monoclinic CsV₃Se₂S in P2₁/m, No. 11 / r2SCAN+D4 / G-modulus: 15 GPa / Young's modulus of elasticity: 39 GPa